DFT results

Q: What does DFT-LDA give for GaScO3 (space group Cm, No. 8)?
A: The volume is 10.9 Å³/atom.

Q: What does PBE0@PBE give for GaB3N3P (space group Cm)?
A: The calculated band gap is 3.07 eV.

Q: What does DFT (PBEsol) give for cuprite-type Ag2O ((001) biaxial strain, ε = -1.5%)?
A: The energy relative to the unstrained cell is 0.103 meV/atom and the mean in-plane stress, positive in tension is -0.076 GPa.

As measured, unstrained TiSrO3 (Pm-3m) has a density of 5.13 g/cm³ (synthetic).
Task: estimate the DFT-LDA result for cubic TiSrO3 ((001) biaxial strain, ε = -2%).
Answer: density 5.442 g/cm³, mean distance to the nearest neighbour 2.061 Å, shortest distance from O to its first shell of neighbours 1.892 Å, longest distance from O to its first shell of neighbours 1.954 Å and strain normal to the (001) plane 1.227 %

Task: estimate the DFT (PBEsol) result for Pb2SSe (space group R-3m, No. 166) ((0001) biaxial strain, ε = +1.5%).
Answer: lattice constant a 4.308 Å, lattice constant c 20.44 Å, density 7.966 g/cm³, mean distance to the nearest neighbour 2.996 Å, shortest distance from Se to its first shell of neighbours 3.054 Å and longest distance from Se to its first shell of neighbours 3.054 Å

Task: estimate the DFT (r2SCAN) result for ZnCdS2 (space group P3m1, No. 156).
Answer: calculated band gap 1.80 eV

Task: estimate the DFT (PBEsol) result for HfN (space group P63/mmc, No. 194) ((0001) biaxial strain, ε = -0.5%).
Answer: density of states at the Fermi level 0.278 states/eV per atom, energy relative to the unstrained cell 1.385 meV/atom and mean in-plane stress, positive in tension -3.307 GPa

Task: estimate the hybrid DFT (HSE06) result for a sheet of ZrS2 (-0.75% uniaxial strain along a shortest lattice vector).
Answer: electron affinity 5.14 eV

Q: What does DFT (r2SCAN) give for anatase-type SnO2?
A: The energy relative to the P63/mmc structure is -466.7 meV/atom.

Q: What does revTPSS give for NiRhRu2 (space group P2/m, No. 10) (under an applied pressure of 5 GPa)?
A: The calculated band gap is 0.00 eV.

Task: estimate the DFT (PBEsol) result for KVO2 (space group P4/mmm).
Answer: formation energy -0.97 eV/atom

Task: estimate the DFT (PBE) result for In2Ba3O5F2 (space group I4/mmm, No. 139).
Answer: volume 17.7 Å³/atom